{"compound": "otherwise hydrogen-covered, 2×1-reconstructed (001) surface of silicon", "system": "reaction F* + H* → HF(g) (recombinative desorption) at facing atoms of two dimer rows (Ge-F and Ge-H), 2.36 nm² cell", "method": "RPBE//r2SCAN+rVV10", "remark": "r2SCAN+rVV10 missed its lab check on barriers; a state with two lone dangling bonds may have a lower, spin-polarized form", "activation barrier [eV]": 1.90, "reverse barrier (from the adsorbed products) [eV]": 0.29, "overall barrier (largest rise from any state to a later one, desorption included) [eV]": 1.90}
{"compound": "amorphous In-Ga-Zn oxide (In:Ga:Zn = 5:1:6)", "system": "Ga atom (bonded to 4 O at 1.83 to 1.90 Å), defect-free, quenched sample 5", "method": "r2SCAN with semicore states", "remark": "such values missed their lab check; a learned potential made the glass", "quadrupole coupling C_Q of ⁷¹Ga [MHz]": -11.1}